Calculated properties

DFT-r2SCAN gives SrYIn (Pnma) a net magnetization of 0.00 μ_B/atom.